Q: What does PET-OMat-S (machine-learned potential) give for the (110) surface of zinc-blende CdSe (F-43m) (10.8 Å film)?
A: The surface energy σ is 0.27 J m⁻².

Task: estimate the r²SCAN result for the (111) surface of Y3Al (Pm-3m) (10.9 Å film).
Answer: surface energy σ 1.06 J m⁻²